Computed values

rVV10 run on rhombohedral Ta2W3Ti2 in R-3m finished: average volume per atom = 17.0 Å^3/atom
WC run on orthorhombic Ca2Fe2Cu in Immm (remark: not the ground state) finished: near-Fermi-level density of states (DOS, window half-width ≈ 0.2 eV) = 1.058 states/eV per atom, spin polarisation of the electronic states near the Fermi level = -59.22 %, maximum atom-resolved spin moment = 2.216 Bohr magnetons